{"compound": "Br6 Ge1 Rb1 Sb1(112̄0) surface", "space_group": "P312, #149", "system": "3.6 Å film", "method": "PBEsol+D3(BJ)", "calculated band gap [eV]": 2.24}
{"compound": "Cr1 Hf1 N1(100) surface", "space_group": "P4/nmm, #129", "system": "9.3 Å film", "method": "DFT (PBEsol)", "remark": "doubtful", "calculated band gap [eV]": 0.00}
{"compound": "Ba2CaCdTi2Se8", "space_group": "Pm", "method": "MN15", "calculated band gap [eV]": 3.58}
{"compound": "Fe1 P1 Pd1", "space_group": "P4/nmm, #129", "method": "DFT (r2SCAN)", "calculated band gap [eV]": 0.00}